Simulation summary

At the r²SCAN on r²SCAN+rVV10 geometries level, a C atom (in C5H5Mg; bonded to H, 2 C and Mg; one of 5 alike) of reacted MgCp2 (split into C5H5Mg (on O) and C5H5 (on Si)) on dried amorphous SiO2, with strained, exposed Si and 1.4 free OH per nm² (coverage 0.69 per nm²) (remark: one small patch, and a learned potential made the glass; the surface is metastable, as it has a lower form; other products may be lower) shows a Bader charge of C (ground state) of -0.24 e, a Bader charge of C (with the core hole, counting its charge) of -1.28 e and an adsorbate's gain of Bader electrons with the core hole (which overstates the charge transfer) of 0.07.
At the ωB97X-D3(BJ) level, gaseous BCl(NH2)⁻ (singlet, anion of: amidochloroboron) shows a Hirshfeld charge on the B atom of -0.43 e, a Hirshfeld charge on the Cl atom of -0.38 e and a Hirshfeld charge on the amido ligand of -0.19 e.
At the r²SCAN-D4//ωB97X-D3(BJ) level, the gas-phase dissociative ionization e⁻ + Ni(CO)3(NMe3) → Ni(CO)2(NMe3)⁺ + CO + 2 e⁻ (remark: not checked against measurements; the double hybrid and the other functionals disagree) shows a thermochemical threshold energy at 0 K of 8.45 eV.
According to B3LYP-D4/C-PCM, the second transition state in the aqueous cleavage of the Si-Si bond of Si(SiH3)2(OH)-SiH3 (a cluster model of silicon) by water (helped by ethylenediamine) (3 further explicit waters, etchant at 1 mol/L, associative path; at this point: Si-Si breaks and H transfer) has a Si-Si distance (bond to the leaving group) of 2.612 Å and a magnitude of the imaginary frequency of 916 cm-1.